Calculated properties

ZnCdBe2Se4 (P3m1) by GAM → ΘD (elastic) 277.7 K
AgLuSe2 (P2/m) by PET-OMat-S (machine-learned potential) → ΔHf -1.18 eV/atom